First-principles data

substitutional chlorine impurity (Cl_O) in amorphous InGaZnO4, fourfold O site in the pristine host, with Ga at 1.83 Å and In at 2.11, 2.18 and 2.27 Å / r2SCAN meta-GGA (remark: a learned potential made the glass; not checked against measurements; one site in one model; the ion has left its site, so it's more like an interstitial near a neutral vacancy; includes a lasting rearrangement of the glass; a lower form of another sort isn't counted) / transition level below conduction band (+1/-1) 0.05 eV